{"formula": "olivine-type lithium lutetium orthosilicate", "xc": "DFT-HSE06", "calculated smallest direct gap [eV]": 6.59, "mass density [g/cm^3]": 5.58, "formation energy ΔEcp relative to the most competing phases [meV atom⁻¹]": -2}
{"formula": "Sr4CoO5", "sg": "Pmmm", "xc": "DFT-r2SCAN", "atomic volume [Å³ per atom]": 15.7}
{"formula": "tetragonal perovskite PbVO3", "xc": "r²SCAN+U", "net magnetic moment μ [μB per atom]": 0.00}
{"formula": "Li7Fe2O2Cl9", "sg": "Immm", "xc": "DFT-r2SCAN", "mass density [g/cm^3]": 2.52, "formation energy ΔEcp relative to the most competing phases [meV atom⁻¹]": 18, "atomization energy per atom [eV atom⁻¹]": 3.75}
{"formula": "tetragonal CsAlGeSi4", "sg": "#131", "xc": "DFT-HSE06", "calculated band gap [eV]": 0.00}
{"formula": "SiClF3", "sg": "R3m", "xc": "r²SCAN+rVV10", "atomic volume [Å³ per atom]": 19.4}
{"formula": "monoclinic lithium orthogermanate (Li4GeO4)", "sg": "#5", "xc": "DFT-HSE06", "calculated smallest direct gap [eV]": 6.09}
{"formula": "tetragonal Ba4CrO5", "sg": "#129", "xc": "r²SCAN+U", "atomic volume [Å³ per atom]": 19.1}